Computed values

hexagonal ZnCa in P6_3/mmc; r²SCAN; DOS near E_F (about ±0.4 eV) 0.679 states/eV per atom